Calculated properties

## ordered Sr0.5Ca0.5O (P-4m2)
AM05 results
highest zone-centre vibration of the computed cell: 434.2 cm⁻¹

## ordered Ba0.5SrCa1.5SiCl2 (C2)
PET-OMat-S (machine-learned potential) results
highest zone-centre vibration of the computed cell: 271.5 cm⁻¹
energy of mixing from Ba2SrSiCl2 and SrCa2SiCl2 in the Immm structure: 9.343 meV/atom

## LaAcCs2Se4 (P2/m)
DFT-r2SCAN results
highest zone-centre vibration of the computed cell: 151.0 cm⁻¹

## Au2H2SeS (Cm)
r2SCAN+D3(BJ) results
remark: doubtful: it relaxed to a cell whose proportions differ from the given one's by over 8%
highest zone-centre vibration of the computed cell: 2522 cm⁻¹
energy of mixing from AuHS and AuHSe in the Aem2 structure: 4.108 meV/atom

## Pd2InTlF6 (Fm-3m)
DFT-HSE06 results
highest zone-centre vibration of the computed cell: 417.5 cm⁻¹
energy of mixing from TlPdF3 and InPdF3 in the Pm-3m structure: -0.052 meV/atom

## NaK2H3F6 (C2/m)
PET-MAD-S 1.6 (machine-learned potential) results
highest zone-centre vibration of the computed cell: 1553 cm⁻¹
energy of mixing from KHF2 and NaHF2 in the R-3m structure: 5.644 meV/atom

## Pb4SeS2Te (Cmmm)
DFT-r2SCAN results
highest zone-centre vibration of the computed cell: 192.5 cm⁻¹

## ordered In0.5Ga0.5O (R-3m)
MACE-MPA-0 (machine-learned potential) results
highest zone-centre vibration of the computed cell: 566.3 cm⁻¹

## InMg2NaS4 (I-42m)
DFT-HSE06 results
highest zone-centre vibration of the computed cell: 331.1 cm⁻¹

## BiPbK2Sb (Ima2)
DFT-r2SCAN results
highest zone-centre vibration of the computed cell: 145.7 cm⁻¹
energy of mixing from K2PbSb2 and K2PbBi2 in the Ibam structure: 0.898 meV/atom

## ordered Mg0.25Hg0.75Te (P-43m)
optB86b-vdW results
highest zone-centre vibration of the computed cell: 240.4 cm⁻¹

## RbKAu2SeS (Amm2)
DFT-PBEsol results
highest zone-centre vibration of the computed cell: 330.1 cm⁻¹
energy of mixing from RbKAu2S2 and RbKAu2Se2 in the Amm2 structure: 4.796 meV/atom

## Ba2CrNbS6 (Fm-3m)
HISS results
remark: not the ground state
highest zone-centre vibration of the computed cell: 467.1 cm⁻¹
largest spin moment on one atom: 2.887 μB

## TiZrN2O (Fmm2)
DFT-r2SCAN results
highest zone-centre vibration of the computed cell: 863.4 cm⁻¹
energy of mixing from Zr2N2O and Ti2N2O in the I4/mmm structure: 29.55 meV/atom

## Hg5MgS5Se (Cm)
DFT-r2SCAN results
highest zone-centre vibration of the computed cell: 332.2 cm⁻¹

## Bi2Sr4O (I4/mmm)
DFT-HSE06 results
highest zone-centre vibration of the computed cell: 271.4 cm⁻¹